DFT results

- GaAs with 1.5×10¹⁴ cm⁻³ Ge at +0.6% strain: VASP (r2SCAN) (remark: the next with an even envelope) level spacing ΔE (ground to next level) 19.1 meV
- Al-doped Si (1×10¹⁵ cm⁻³) at +0.38% strain: VASP (r2SCAN) (remark: the next with an even envelope) level spacing ΔE (ground to next level) 28.1 meV
- B-doped Si with a dopant concentration of 4×10¹⁴/cm³ and +0.45% strain: VASP (r2SCAN) (remark: the next with an even envelope) level spacing ΔE (ground to next level) 25.8 meV
- −0.4% strained GaP with Mg doping of 4 × 10¹⁶ cm⁻³: VASP (r2SCAN) (remark: the next with an even envelope) level spacing ΔE (ground to next level) 16.0 meV